First-principles data

dimanganese silicate (Mn2SiO4) [I-42d, No. 122] by r2SCAN meta-GGA => enthalpy of formation -2.42 eV per atom; vs experiment: Mn2SiO4 (Pnma): formation enthalpy = -1730.5 kJ/mol (298 K)
PbHgF4 [Fddd, No. 70] by r2SCAN meta-GGA => D_calc 8.52 g/cm³, cohesive energy per atom 3.22 eV per atom
CsV3Sn3Sb2 [P3m1, No. 156] by r2SCAN meta-GGA => average volume per atom 28.1 A^3/atom
NaY2InSe4 [P2/c, No. 13] by r2SCAN+rVV10 => enthalpy of formation -1.73 eV per atom
TiCoIrPd [Pmmm] by r2SCAN meta-GGA => site magnetic moment (max.) 1.83 μB, saturation magnetisation μ_0M_s 0.35 T, absolute value of the spin polarization at E_F 48 %, energy gain of the FM state over the most stable alternative spin configuration 26 meV per magnetic atom
Pt2NiGa [I4/mmm, No. 139] by r2SCAN meta-GGA => average volume per atom 13.8 A^3/atom
LuAl [Pm-3m, No. 221] by r2SCAN meta-GGA => shear modulus G 42 GPa, Young's modulus (Y) 106 GPa
TlMoO4 [I4_1/a, No. 88] by HSEsol => theoretical VBM–CBM gap 0.00 eV
CsFeO2 [P4_12_12, No. 92] by DFT (PBE) => enthalpy of formation -1.50 eV per atom
TaRhSn [P6_3mc, No. 186] by HSE06 hybrid DFT => theoretical VBM–CBM gap 0.00 eV
Cu2MgZrO4 [C2/m, No. 12] by an optimally tuned hybrid (PBE-based, with a spin-orbit correction) => theoretical energy difference ΔE_g between the smallest direct and fundamental band gaps using the optimally tuned (OT) hybrid 0.07 eV
Zr5Sn3N [P6_3/mcm, No. 193] by DFT (PBE) => D_calc 7.61 g/cm³, formation energy ΔE_cp relative to the most competing phases -17 meV/atom, cohesive energy per atom 5.94 eV per atom, density of states at the Fermi level 0.55 per eV per atom
TiFeCo2 [Fm-3m, No. 225], transition: Curie by PBE force theorem => paramagnetic Curie temperature θ_p (force theorem) 1313 K, magnon bandwidth from the magnetic force theorem 625 meV, force-theorem spin wave stiffness coefficient 530 meV Å²
Ta5SnSi2 [Fmmm] by r2SCAN meta-GGA => average volume per atom 16.8 A^3/atom
BaRuO4 [P2_1, No. 4] by r2SCAN meta-GGA => average volume per atom 15.7 A^3/atom
ramsdellite MnO2 [Pnma] by r2SCAN+U => enthalpy of formation -1.83 eV per atom; vs experiment: formation enthalpy = -520.1 kJ/mol (orthorhombic, 298 K)